Simulation summary

When antimony-121 Mössbauer spectra of GaAu14Sb (space group No. 38) is calculated with r2SCAN meta-GGA, the isomer shift against InSb (Sb) is -3.45 mm/s, the quadrupole coupling (Sb) is 3.10 mm/s, the field gradient Vzz (Sb) is -7.07 ×10²¹ V/m² and the field gradient's asymmetry (Sb) is 0.97.
When In2ZnY3 (space group No. 164) is calculated with r2SCAN meta-GGA, the mean Bader basin volume (Y) is 18.3 Å³, the mean Bader basin volume (Zn) is 27.4 Å³ and the mean Bader basin volume (In) is 34.8 Å³.
When Sn2KI5 (space group No. 140) is calculated with r²SCAN+rVV10, the elastic constant (C11) is 24.4 GPa, the elastic constant (C12) is 12.4 GPa, the elastic constant (C13) is 7.7 GPa, the elastic constant (C33) is 22.9 GPa, the elastic constant (C44) is 8.2 GPa and the elastic constant (C66) is 15.3 GPa.
We ran r2SCAN meta-GGA on CsHIF7 (space group No. 2) and found that its formation energy is -2.02 eV/atom.